Ti on Ir's site in IrAl in Pm-3m was studied in RPBE on r2SCAN geometries (remark: not checked against measurements), where its solution energy of Ti relative to bulk Ti and bulk Ir equals 1.40 eV.
Within HSE06, oxygen vacancy near the Al2O3/Al0.25Ga0.75N(0001) interface (1.1 Å into the amorphous Al2O3 from interface 1, the Ga face, (0001), of Al0.25Ga0.75N against Al2O3, total charge +2, reaction: H in the O vacancy + H on a nearby anion → the vacancy + H2) (remark: one path at one site in one model; the reactants have a lower arrangement; not checked against measurements) is found to have a forward activation energy of 0.53 eV and a reaction energy ΔEr (EFS − EIS) of 0.30 eV.
Within CCSD(T) with measured sublimation enthalpies, the reaction Ru(chd)(CO)3(g) + 4/3 O3(g) → Ru(s) + C6H6(g) + 3 CO2(g) + H2O(g) (chd: 1,3-cyclohexadiene) is found to have a 298 K reaction enthalpy of -11.66 eV.
Ti-substituted Hf0.25Zr0.75O2 (monoclinic, P21/c) with a Ti cation fraction of 6.25% (stress-free, one quasi-random Zr23Hf7Ti2O64 cell) was studied in PBEsol (remark: not checked against measurements), where its total energy relative to the ferroelectric orthorhombic phase (Pca21) equals -57.6 meV per formula unit.
Within optB88-vdW on rev-vdW-DF2 geometries, an ordered monolayer of the phosphonic acid C11H26NO3P (R-PO(OH)2 → RPO3H* + H*, R = 11-aminoundecyl, H* on a surface anion) on clean GaN(10-10) surface (remark: not checked against measurements; a small difference, which magnifies errors; at one density or more, protons moved, so the layer isn't quite the equation's product) is found to have a differential reaction energy per molecule from 2.43 to 3.04 molecules/nm² (negative = favorable) of -7.0 eV and a differential reaction energy per molecule from 3.04 to 4.06 molecules/nm² (negative = favorable) of -3.5 eV.
Within r2SCAN on HSE06 geometries, a Ta(Hf)-H(i) pair in ordered Hf0.5Zr0.5O2 in Pc (polar orthorhombic phase, Hf and Zr in alternate (001) planes, charge -1, spin 1/2, about C1 symmetry, nucleus: O with 1 Ta at 2.12 Å, 2 Zr at 2.19 to 2.23 Å and 1 Hf at 2.26 Å, 2.12 Å from the atom with the most spin) is found to have an e²qQ/h for ¹⁷O of 1.72 MHz and a local spin population from Voronoi analysis of 0.037 electrons.
wurtzite GaN with 8.33% Sr and 8.33% Si on the cation sublattice (stress-free, one quasi-random Ga40Sr4Si4N48 cell, lowest unconstrained path found for polarization reversal in 48 formula units) was studied in PBEsol (remark: not checked against measurements), where its polarisation switching barrier equals 85.8 meV per formula unit.
Within RPBE on r2SCAN geometries, an extra Ga atom in amorphous TaC (relaxed from the largest voids, mean over sites) (remark: the same calculation in r2SCAN missed its lab check; a learned potential made the glass; the glass settled further at some sites; a lower path may be missing; other atoms move most in some hops; single hops understate the barrier to diffusion) is found to have an energy barrier of the most facile single hop of 1.77 eV.
F diffusion along the Σ3 (112)[1-10] symmetric tilt grain boundary in fcc Ir was studied in r2SCAN (remark: this method missed its lab check), where its migration energy of the F–vacancy pair on Ir sites along [1-10] equals 1.84 eV, its migration energy of the F–vacancy pair on Ir sites along [11-1] equals 2.10 eV, its Em(F_i) along [1-10] equals 0.95 eV and its Em(F_i) along [11-1] equals 2.64 eV.
Within G0W0@ωB97X-D3(BJ)//ωB97X-D3(BJ), gaseous GaMe(OEt) (name: ethoxo(methyl)gallium) (remark: not checked against measurements) is found to have an IE of occupied level 1, numbered from the top with degenerate levels merged of 7.7 eV, an IE of occupied level 2, numbered from the top with degenerate levels merged of 10.1 eV, an IE of occupied level 3, numbered from the top with degenerate levels merged of 10.7 eV, an IE of occupied level 4, numbered from the top with degenerate levels merged of 11.5 eV, an IE of occupied level 5, numbered from the top with degenerate levels merged of 12.2 eV and an IE of occupied level 6, numbered from the top with degenerate levels merged of 13.1 eV.
A Li(Ga)-Li(i) pair in monoclinic gallium sesquioxide (charge -1, on the Ga site with 6 O at 1.94 to 2.08 Å, atom: O with 2 Ga at 1.79 Å and 1 Li at 1.83 Å, 1.8 Å from the defect) was studied in HSE06 ΔSCF on r2SCAN geometries (remark: such values missed their lab check), where its oxygen 1s core-electron binding energy minus its value at the same site in the defect-free lattice equals -1.30 eV and its O 1s core-level shift with respect to the site-averaged pristine bulk value equals -1.17 eV.
A Mg(Ga)-O(P) pair in GaP (gallium monophosphide) (in its lowest form at each charge) was studied in DD-r2SCAN (remark: not checked against measurements), where its acceptor ionization energy (0/-1) equals 1.62 eV, its pressure coefficient of the (0/-1) charge transition level with respect to the valence band edge equals 35 meV/GPa and its d(EC − ET)/dp, 0/-1 level equals -53 meV/GPa.
Within r2SCAN, an In atom (with a share of the trapped electrons; neighbours O at 2.03, 2.11 and 2.27 Å; nearest metal In at 2.73 Å; 4.74 Å from the defect) at interstitial H (charge -1; as a hydroxyl; nearest metals Ga at 2.4 Å, Ga at 2.6 Å, Ga at 2.6 Å, In at 2.7 Å and In at 3.4 Å) in amorphous oxide of In and Ga in the atomic ratio 1:1 (remark: such values missed their lab check, which had only other elements; a learned potential made the glass; metals trap two of the electrons, and in HSE06 such forms are almost never as stable as charge +1) is found to have a ¹¹⁵In C_Q of 327 MHz and a η (EFG) of 0.62.
Within HSE06, Na(i) in 2H-molybdenum(IV) telluride in P6_3/mmc (with the pure elements as reservoirs) (remark: a lower state may be missing; not checked against measurements) is found to have a formation energy for EF in the middle of the band gap of 0.08 eV, a defect charge state q (EF at midgap) of 1 e, a formation energy at the VBM for charge state +1 of -0.52 eV and a formation energy at the VBM for charge state 0 of 0.58 eV.
Within HSE06 on r2SCAN geometries, a Zn atom (bonded to 4 O at 1.94 to 2.08 Å) in a-In–Ga–Zn–O with cation ratio In:Ga:Zn = 1:1:4 (defect-free, quenched sample 5) (remark: such values missed their lab check; a learned potential made the glass) is found to have a C_Q(⁶⁷Zn) of 36.1 MHz.
CH3OH(a) → CH2OH(a) + H(a) on Rh(111) precovered with 1.3 hexafluoroacetylacetonato ligands/nm² (1.57 nm² cell, hfac: hexafluoroacetylacetonate) was studied in optB88-vdW//rev-vdW-DF2 (remark: not checked against measurements), where its surface reaction energy ΔE, each adsorbate in its own cell equals 0.13 eV.
Within r2SCAN, Mn diffusing interstitially in HfB2 (hafnium diboride) in P6/mmm is found to have a net Bader charge of the Mn atom in the transition state of -0.18 e, a μ(Mn) at the transition state of 0.72 μB, a relaxation volume ΔV_rel at the transition state of 18.5 Å³, a nearest manganese-boron distance at the transition state of 1.91 Å and a nearest manganese-hafnium distance at the transition state of 1.98 Å.
Within HSE06 on r2SCAN geometries, P63mc GaN containing 2.7×10²¹ cm⁻³ of Sb_N substitutional defects (6.25% of N sites) (periodic array of neutral dopants, at the undoped r2SCAN lattice, no spin-orbit coupling) (remark: not checked against measurements) is found to have a host-band free-carrier density normalised to the dopant density of 0.00, a calculated forbidden energy gap of the dopant-free host of 3.199 eV and an energy separation of filled and empty bands in the doped crystal at the calculated k-points of 0.782 eV.
B in the core of the Σ13 (320)[001] STGB in FCC Cu (1.45 solute atoms per nm²) was studied in RPBE (remark: the same calculation in r2SCAN missed its lab check), where its lowest segregation energy E_seg,min with respect to the most stable solute site in bulk Cu (negative if bound) equals -1.25 eV.
the aqueous cleavage of the Ga-O bond of Ga(OH)2(H2O)-OZn(OH)(H2O)2 (a cluster model of an oxide of In, Ga, Zn or Sn, such as IGZO or ITO) by HF with H3O⁺ (3 further explicit waters, etchant at 1 mol/L, its parts already together, a path on which the metal first binds the new group) was studied in LC-ωPBE-D3(BJ)/SMD//B3LYP-D4 (remark: this method missed its lab check; the metal has fewer neighbors than in many solids, so may react far more easily than its film; the metal may hold too few waters; ωB97M-V's barriers on metals are below measured ones; forms with a further bridge, which can be much lower, were left out), where its Gibbs free energy of activation ΔG‡ at 25 °C for the greatest climb from the reactants or any previously reached minimum equals 48.0 kJ/mol and its base-10 logarithm of the per-bond Eyring rate in s⁻¹ at 25 °C and a pre-associated etchant concentration of 1 mol L⁻¹ equals 4.4.
Within HSE06, a Ga vacancy near the interface of pseudomorphic Al0.25Ga0.75N on GaN(0001) (4.2 Å into the GaN from interface 2, the N face, (000-1), of GaN against Al0.25Ga0.75N, at a site bonded to 4 N) (remark: one site in one model; the defect moves or rebonds away from this site; a broken-symmetry spin state; this method missed its lab check) is found to have an effective U for charge state +1 of -0.23 eV.
Within r2SCAN-D4//ωB97X-D3(BJ) (ωB97X-V for some structures), the gas-phase WH3(O)Cl + SiH4 ligand-exchange product complex before dissociation into WH4(O) and SiH3Cl (singlet) (remark: not checked against measurements) is found to have a H(298 K) − ΣH(free reactants, 298 K) of 8.3 kJ/mol.
An ordered monolayer of the phosphonic acid C6H7O3P (R-PO(OH)2 → RPO3H* + H*, R = phenyl, H* on a surface anion) on bare tetragonal SrTiO3(001), SrO-ended (4.95 molecules per nm², 3 per cell) was studied in rev-vdW-DF2 (remark: this kind of calculation missed its lab check; such changes were mostly too negative), where its work function change upon coating (vacuum level shift, no band bending) equals 1.53 eV.
A surface W atom (bonded to H and 10 W, and to C and Ga of the adsorbate; 0.1 Å above the adsorbate-free surface's top heavy atom; one of 3 alike) beside intact adsorbed GaEt3 on clean (110) surface of tungsten (coverage 0.88 per nm²) was studied in r2SCAN ΔSCF on r2SCAN+rVV10 geometries (remark: its lab check passed, but had no case like this; at best metastable, as a reacted form is lower), where its W 4f7/2 BE (vs. EF, one-point calibration to experiment) equals 31.31 eV, its W 4f7/2 chemical shift referenced to the substrate's own W 4f7/2 line equals -0.08 eV, its initial-state component of the W 4f7/2 binding energy shift with respect to the substrate line equals 0.05 eV and its ΔBE_final(W 4f7/2) vs. substrate peak equals -0.13 eV.
Within G0W0@ωB97X-D3(BJ)//ωB97X-D3(BJ), gaseous MoCl3(NCMe)2 (name: bis(acetonitrile)trichloromolybdenum) (remark: not checked against measurements) is found to have an IE of occupied level 13, numbered from the top with degenerate levels merged of 12.2 eV, an IE of occupied level 14, numbered from the top with degenerate levels merged of 13.8 eV, an IE of occupied level 15, numbered from the top with degenerate levels merged of 15.5 eV, an IE of occupied level 16, numbered from the top with degenerate levels merged of 16.7 eV, an IE of occupied level 17, numbered from the top with degenerate levels merged of 16.9 eV and an IE of occupied level 18, numbered from the top with degenerate levels merged of 18.4 eV.
A Mg(Hf)-H(i) pair in HfO2 (hafnium(IV) oxide) in Pca2_1 (charge -1, C1 symmetry, local vibrational mode: the 2nd highest of 2, a bend or wag of H across its bond to O) was studied in HSE06 at r2SCAN's lattice, where its vibrational frequency in the harmonic approximation equals 923 cm-1.
An O atom (bonded to 1 In, 1 Ga and 2 Zn; 3.90 Å from the defect) at interstitial H (charge +1; as a hydroxyl; nearest metals Zn at 2.5 Å, Zn at 2.5 Å, Ga at 2.5 Å, In at 2.7 Å and In at 3.2 Å) in amorphous In-Ga-Zn oxide (In:Ga:Zn = 2:1:2) was studied in r2SCAN (remark: such values missed their lab check; a learned potential made the glass), where its ¹⁷O quadrupole coupling constant (C_Q) equals 2.27 MHz and its η (EFG) equals 0.53.
an O vacancy near the interface of amorphous SiO2 on β-Ga2O3(-201) (0.4 Å into the amorphous SiO2 from interface 1, total charge +2, reaction: H in the O vacancy + H on a nearby anion → the vacancy + H2) was studied in r2SCAN + harmonic transition-state theory (remark: one path at one site in one model; an end point may not be fully relaxed; more than one step, with one saddle converged; the products have a lower arrangement; only H's modes are counted; no tunnelling; not checked against measurements), where its KIE (kH/kD) of the reverse reaction at 125 °C equals 1.6 and its KIE (kH/kD) of the reverse reaction at 400 °C equals 1.8.
planar-constrained hexagonal h-GaN with 16.7% of the cations replaced by Zn and 16.7% by Zr (clamped to the wurtzite phase's (0001) plane at 0% biaxial strain, one quasi-random Ga32Zn8Zr8N48 cell) was studied in r2SCAN (remark: not checked against measurements), where its unit-cell edge length a equals 3.274 Å and its lattice constant c equals 5.056 Å.
Al on Zn's site next to a vacancy of In in InGaZnO4 in P2/m (with its cations ordered, on the In site with 6 O neighbours at a mean 2.19 Å, net spin 1 μB at charge +1 and 2 μB at charge 0, in a metastable form at charge +1) was studied in DD-r2SCAN (remark: the same atoms are lower as another defect; may be a broken-symmetry spin state; one charge is never the lowest (negative U); the spin is unsure), where its transition level ε(+1/0) measured from the VBM equals 1.22 eV and its donor ionization energy (+1/0) equals 2.87 eV.
As(O) in sapphire (aluminum(III) oxide) (net spin 0 μB at charge +3 and 1 μB at charge +2, in a metastable form at charge +3) was studied in HISS (remark: it has rearranged away from the named sites; one charge is never the lowest (negative U); from an extrapolated curve; such barriers missed their lab check, and real ones can be far lower), where its classical electron-capture energy barrier from the crossing of the configuration-coordinate curves, initial charge +3 equals 2.16 eV.
Within RPBE, in-plane diffusion of Ag in the Σ3 (112)/[1-10] symmetric tilt GB of BCC Mo (remark: the same calculation in r2SCAN missed its lab check) is found to have a Q along [1-10] (formation + migration) of 3.51 eV, a Q along [11-1] (formation + migration) of 3.36 eV, a minimum activation energy over directions, referenced to bulk diffusion of -0.16 eV and an Ea,gb(min) − Ea,bulk + ΔE_seg of -0.52 eV.